First-principles data

With LAK on r2SCAN geometries, we obtain for a Zn atom (bonded to 4 O; to 5 O without the defect; 2.38 Å from the defect) at an O vacancy (charge +2; the missing O was bonded to 1 In, 1 Ga and 2 Zn; nearest metals In at 2.3 Å, Zn at 2.4 Å, Zn at 2.5 Å, Ga at 2.8 Å and Zn at 3.4 Å) in low-density amorphous InGaZnO4 (5.24 g/cm³) (remark: such values missed their lab check; a learned potential made the glass) a nuclear quadrupole coupling constant C_Q of ⁶⁷Zn of 10.7 MHz.